DFT results

We ran r2SCAN on calcium nickel germanide (CaNiGe) [C2/m] and found that its resistivity times mean free path along worst axis is 29.0 ×10⁻¹⁶ Ω m².

We ran r2SCAN on tungsten chromium germanide (W₂Cr₃Ge) [R3̄m] and found that its plasma frequency is 3.45 eV, its rms Fermi velocity is 2.76 ×10⁵ m/s, its resistivity times mean free path is 12.4 ×10⁻¹⁶ Ω m², its lowest plasma frequency is 3.09 eV, its highest plasma frequency is 3.62 eV and its resistivity times mean free path along best axis is 11.6 ×10⁻¹⁶ Ω m².

When strontium ruthenium silicide (SrRuSi₃) [I4mm] is calculated with r2SCAN, the formation energy is -0.45 eV/atom.

We ran HSE06 on copper iron palladium oxide (Cu₂Fe₃PdO₈) [R3̄m] and found that its sizes of the largest moments within atomic spheres (Fe) is 4.03 μB, its sizes of the largest moments within atomic spheres (Cu) is 0.75 μB and its sizes of the largest moments within atomic spheres (O) is 0.22 μB.

We ran r2SCAN on intermetallic Na₂Sr₂Zn [I4/mmm] and found that its states at the Fermi level per eV per atom of its element (Sr 4d) is 0.57 and its states at the Fermi level per eV per atom of its element (Zn 3d) is 0.005.

When Y3Co2Sn7 [Cmmm] is calculated with r2SCAN, the states at the Fermi level per eV per atom of its element (Y 4d) is 0.59, the states at the Fermi level per eV per atom of its element (Co 3d) is 0.99, the states at the Fermi level per eV per atom of its element (Sn 5s) is 0.064 and the states at the Fermi level per eV per atom of its element (Sn 5p) is 0.28.

When trigonal Na₄Ti₅O₁₂ is calculated with r²SCAN shifted to the HSE06 gap, the refractive index at long wavelengths is 2.12, the electronic permittivity is 4.51, the refractive index at 589 nm is 2.20, the birefringence at long wavelengths is 0.058, the birefringence at 589 nm is 0.071 and the Abbe number is 21.

We ran r²SCAN+rVV10 on rubidium lead mercury telluride (Rb₂PbHg₂Te₄) [C2/m] and found that its hole mass (along b) is 0.39 m_e, its hole mass (at 2° from c) is 0.74 m_e and its hole mass (at 2° from the normal to the bc plane) is 17 m_e.

When MgH₄C₄O₆ [C2/c] is calculated with r2SCAN, the electrons per atom (filled shells, H 1s) is 0.5, the band centre from the valence band top (filled shells, H 1s) is -5.95 eV, the electrons per atom (filled shells, C 2p) is 2.2, the band centre from the valence band top (filled shells, C 2p) is -5.82 eV, the electrons per atom (filled shells, O 2p) is 4.8 and the band centre from the valence band top (filled shells, O 2p) is -3.60 eV.

When vanadium iridium nitride (V₂IrN) [R3̄m] is calculated with r2SCAN, the mean Bader basin volume (V) is 8.4 Å³, the mean Bader basin volume (Ir) is 19.0 Å³ and the mean Bader basin volume (N) is 9.1 Å³.

When Heusler Co₂ZnGe is calculated with r2SCAN, the volume is 11.5 Å³/atom.

When intermetallic HfTiZnAl [P4mm] is calculated with r2SCAN, the reflectance (450 nm) is 51 %, the reflectance (550 nm) is 54 %, the reflectance (633 nm) is 53 % and the reflectance (650 nm) is 53 %.